r2SCAN predicts that Pd3Pt2Au2 (space group P-1) has a Drude plasma frequency of 4.09 eV, an RMS Fermi velocity of 2.82 ×10⁵ m/s, a figure of merit ρ0λ of 10.6 ×10⁻¹⁶ Ω m², a minimum unscreened plasma frequency of 3.70 eV, a largest principal plasma frequency of 4.39 eV and a product of resistivity and electron mean free path along the most favourable axis of 9.24 ×10⁻¹⁶ Ω m².

r2SCAN predicts that tetragonal Nd-Fe-Al compound NdFe4Al8 (space group I4/mmm, tetragonal) has a Drude plasma frequency of 3.79 eV, an RMS Fermi velocity of 3.91 ×10⁵ m/s, a figure of merit ρ0λ of 15.6 ×10⁻¹⁶ Ω m², a minimum unscreened plasma frequency of 3.06 eV, a largest principal plasma frequency of 4.11 eV and a product of resistivity and electron mean free path along the most favourable axis of 13.3 ×10⁻¹⁶ Ω m².

r2SCAN gives tetragonal Pd7ZnP2 (palladium zinc phosphide) (space group I4/mmm, tetragonal) a Drude plasma frequency of 4.71 eV, an RMS Fermi velocity of 5.95 ×10⁵ m/s, a figure of merit ρ0λ of 14.8 ×10⁻¹⁶ Ω m², a minimum unscreened plasma frequency of 4.47 eV, a largest principal plasma frequency of 5.16 eV and a product of resistivity and electron mean free path along the most favourable axis of 12.8 ×10⁻¹⁶ Ω m².

r2SCAN gives Ca2RhPt3Al4 (space group P-4m2) a Drude plasma frequency of 4.30 eV, an RMS Fermi velocity of 6.05 ×10⁵ m/s, a figure of merit ρ0λ of 17.2 ×10⁻¹⁶ Ω m², a minimum unscreened plasma frequency of 3.85 eV, a largest principal plasma frequency of 4.50 eV and a product of resistivity and electron mean free path along the most favourable axis of 15.1 ×10⁻¹⁶ Ω m².

r2SCAN predicts that tetragonal Ti-Nb-Mo compound Ti4Nb4Mo (space group I4/mmm, tetragonal) has a Drude plasma frequency of 3.96 eV, an RMS Fermi velocity of 2.69 ×10⁵ m/s, a figure of merit ρ0λ of 9.10 ×10⁻¹⁶ Ω m², a minimum unscreened plasma frequency of 2.90 eV, a largest principal plasma frequency of 5.50 eV and a product of resistivity and electron mean free path along the most favourable axis of 4.87 ×10⁻¹⁶ Ω m².

r2SCAN predicts that rhombohedral Ta-V-Pt compound Ta3V8Pt (space group R3m, rhombohedral) has a Drude plasma frequency of 3.15 eV, an RMS Fermi velocity of 2.50 ×10⁵ m/s, a figure of merit ρ0λ of 14.6 ×10⁻¹⁶ Ω m², a minimum unscreened plasma frequency of 2.87 eV, a largest principal plasma frequency of 3.28 eV and a product of resistivity and electron mean free path along the most favourable axis of 13.4 ×10⁻¹⁶ Ω m².

r²SCAN+rVV10 gives tetragonal InCu2Bi2O4Te2 (space group I4/mmm, tetragonal) a Drude plasma frequency of 2.72 eV, an RMS Fermi velocity of 5.49 ×10⁵ m/s, a figure of merit ρ0λ of 38.2 ×10⁻¹⁶ Ω m², a minimum unscreened plasma frequency of 0.50 eV, a largest principal plasma frequency of 3.31 eV and a product of resistivity and electron mean free path along the most favourable axis of 26.0 ×10⁻¹⁶ Ω m².

r2SCAN gives orthorhombic Mo-Pd compound MoPd (space group Pmma, orthorhombic) a Drude plasma frequency of 5.42 eV, an RMS Fermi velocity of 4.72 ×10⁵ m/s, a figure of merit ρ0λ of 8.66 ×10⁻¹⁶ Ω m², a minimum unscreened plasma frequency of 3.76 eV, a largest principal plasma frequency of 7.06 eV and a product of resistivity and electron mean free path along the most favourable axis of 5.89 ×10⁻¹⁶ Ω m².

r²SCAN+rVV10 gives Ba6In2OF (space group Fm-3m) a Drude plasma frequency of 2.24 eV, an RMS Fermi velocity of 2.58 ×10⁵ m/s and a figure of merit ρ0λ of 27.3 ×10⁻¹⁶ Ω m².

r2SCAN gives monoclinic In2GaF6 (indium gallium fluoride) (space group C2/m, monoclinic) a Drude plasma frequency of 3.02 eV, an RMS Fermi velocity of 9.53 ×10⁵ m/s, a figure of merit ρ0λ of 51.3 ×10⁻¹⁶ Ω m², a minimum unscreened plasma frequency of 0.42 eV, a largest principal plasma frequency of 5.18 eV and a product of resistivity and electron mean free path along the most favourable axis of 17.4 ×10⁻¹⁶ Ω m².

r2SCAN predicts that hexagonal Nd2Mn3Cu9P7 (neodymium manganese copper phosphide) (space group P-6, hexagonal) has a Drude plasma frequency of 1.14 eV, an RMS Fermi velocity of 2.85 ×10⁵ m/s, a figure of merit ρ0λ of 114 ×10⁻¹⁶ Ω m², a minimum unscreened plasma frequency of 0.92 eV, a largest principal plasma frequency of 1.48 eV and a product of resistivity and electron mean free path along the most favourable axis of 67.7 ×10⁻¹⁶ Ω m².

r2SCAN predicts that Ni3Pt4Si (space group I4/mmm) has a Drude plasma frequency of 5.04 eV, an RMS Fermi velocity of 3.47 ×10⁵ m/s, a figure of merit ρ0λ of 9.12 ×10⁻¹⁶ Ω m², a minimum unscreened plasma frequency of 5.01 eV, a largest principal plasma frequency of 5.10 eV and a product of resistivity and electron mean free path along the most favourable axis of 8.04 ×10⁻¹⁶ Ω m².

r2SCAN predicts that rhombohedral Ca-Sc-Au-Zn compound CaScAu4Zn2 (space group R-3m, rhombohedral) has a Drude plasma frequency of 5.56 eV, an RMS Fermi velocity of 6.97 ×10⁵ m/s, a figure of merit ρ0λ of 12.0 ×10⁻¹⁶ Ω m², a minimum unscreened plasma frequency of 3.81 eV, a largest principal plasma frequency of 6.26 eV and a product of resistivity and electron mean free path along the most favourable axis of 9.69 ×10⁻¹⁶ Ω m².

r²SCAN+rVV10 predicts that tetragonal SrLa2AlN (strontium lanthanum aluminum nitride) (space group P4/mmm, tetragonal) has a Drude plasma frequency of 2.13 eV, an RMS Fermi velocity of 2.92 ×10⁵ m/s, a figure of merit ρ0λ of 33.4 ×10⁻¹⁶ Ω m², a minimum unscreened plasma frequency of 2.11 eV, a largest principal plasma frequency of 2.18 eV and a product of resistivity and electron mean free path along the most favourable axis of 32.0 ×10⁻¹⁶ Ω m².

r2SCAN predicts that tetragonal Zr-Ti-Ni compound ZrTi4Ni (space group P4/mmm, tetragonal) has a Drude plasma frequency of 3.53 eV, an RMS Fermi velocity of 2.88 ×10⁵ m/s, a figure of merit ρ0λ of 12.0 ×10⁻¹⁶ Ω m², a minimum unscreened plasma frequency of 3.12 eV, a largest principal plasma frequency of 3.71 eV and a product of resistivity and electron mean free path along the most favourable axis of 10.6 ×10⁻¹⁶ Ω m².

r2SCAN gives tetragonal Ba-Pd-Bi compound Ba5Pd2Bi (space group I4/mcm, tetragonal) a Drude plasma frequency of 1.68 eV, an RMS Fermi velocity of 2.23 ×10⁵ m/s, a figure of merit ρ0λ of 42.2 ×10⁻¹⁶ Ω m², a minimum unscreened plasma frequency of 1.28 eV, a largest principal plasma frequency of 1.85 eV and a product of resistivity and electron mean free path along the most favourable axis of 35.4 ×10⁻¹⁶ Ω m².